Simulation summary

Within PBEsol, the Ga_i^× defect in Al4Ca2Ga3Zn [P-4m2] (30-atom host supercell) is found to have a mean density of states in a window of roughly ±0.4 eV centred on EF of 0.309 states/eV per atom.
The V_Sr^× defect in a sheet of CaI6Sr2 (45-atom host supercell) was studied in HSE06, where its z_max − z_min of the atomic positions equals 3.847 Å, its mean radial shift ⟨Δr⟩ of the defect's first neighbours (negative if inward) equals -0.292 Å and its maximum change in position of a host atom equals 0.929 Å.
The (11-20) surface of Na4AgI5 [R-3m] (4.5 Å film) was studied in LDA, where its conduction band minimum below the vacuum level equals 2.37 eV.
The P_O defect in AuOCl (gold oxychloride) [R-3] (on 1 of 12 sublattice sites) was studied in r²SCAN, where its substitution energy equals 0.87 eV.
Within Stillinger-Weber (force field), CdHg4SSe4 [Imm2] is found to have a bulk elastic modulus of 55 GPa.
A sheet of Sn2HfSiO6 [R3] (2 layers) was studied in HSEsol, where its calculated minimum direct band gap equals 4.153 eV.
Within HSE12s, Ca3InO [Pm-3m] is found to have a calculated band gap of 0.00 eV.
A (001)-oriented surface of CoRh4 [C2/m] (5.6 Å thick film) was studied in PBEsol, where its E_surf equals 2.75 J/m^2.
Within EV93, Al2GdSi2 [P-3m1] is found to have a mean density of states in a window of roughly ±0.2 eV centred on EF of 0.381 states/eV per atom, a spin polarization around the Fermi energy of -9.59 % and a largest on-site spin moment of 6.782 μ_B.
Within r²SCAN, Y substituting for La in La3HfSb5 [P63/mcm] (1 in 12) is found to have a unit cell dimension a of 9.633 Å, a lattice parameter c of 6.401 Å, an average distance from the dopant site to its 9 nearest neighbors of 3.338 Å and a relative change in mean atomic volume of -0.781 %.
Within rVV10, Hf5S2Se6Te2 [P3m1] is found to have a mean density of states in a window of roughly ±0.4 eV centred on EF of 0.221 states/eV per atom.
AlCo2Ga3Hf4Ir4Ni2 [Fmm2] was studied in MACE-MPA-0 (machine-learned potential) (remark: doubtful: it relaxed to a cell whose proportions differ from the given one's by over 8%), where its volume per atom equals 15.0 Å^3/atom.